Computed values

crystal  space group  method  result
Rh5Zn4Sn  P4/mmm, tetragonal  r2SCAN  interband imaginary permittivity ε″ at 0.5 eV 49; interband imaginary permittivity ε″ at 0.75 eV 32; interband imaginary permittivity ε″ at 1 eV 19; interband imaginary permittivity ε″ at 1.25 eV 18; interband imaginary permittivity ε″ at 1.5 eV 19; interband imaginary permittivity ε″ at 2 eV 17
Y2AgZn4Ga3  P-4m2, tetragonal  r2SCAN  interband imaginary permittivity ε″ at 3 eV 15; interband imaginary permittivity ε″ at 5 eV 7.8
SrRhSn  P4/nmm, tetragonal  r²SCAN+rVV10  interband imaginary permittivity ε″ at 0.5 eV 15; interband imaginary permittivity ε″ at 0.75 eV 18; interband imaginary permittivity ε″ at 1 eV 16; interband imaginary permittivity ε″ at 1.25 eV 19; interband imaginary permittivity ε″ at 1.5 eV 18; interband imaginary permittivity ε″ at 2 eV 15
SrPdAu4In  I-4m2, tetragonal  r2SCAN  interband imaginary permittivity ε″ at 0.5 eV 21; interband imaginary permittivity ε″ at 0.75 eV 33; interband imaginary permittivity ε″ at 1 eV 43; interband imaginary permittivity ε″ at 1.25 eV 44; interband imaginary permittivity ε″ at 1.5 eV 36; interband imaginary permittivity ε″ at 2 eV 16